Computed values

Cd5ZnSSe5 (#146) / DFT-r2SCAN / frequency of the lowest Γ-point optical mode (negative values denote imaginary frequencies): 36.95 cm-1
Pd2In3 (#164) / MACE-MPA-0 (machine-learned potential) / frequency of the lowest Γ-point optical mode (negative values denote imaginary frequencies): 77.97 cm-1
Hf2PdN (#160) / PET-OMAD-S (machine-learned potential) / frequency of the lowest Γ-point optical mode (negative values denote imaginary frequencies): 87.05 cm-1
Pb2SeTe (#25), +2.4% uniaxial strain along [010], other dimensions held / DFT-HSE06 / frequency of the lowest Γ-point optical mode (negative values denote imaginary frequencies): -60.57 cm-1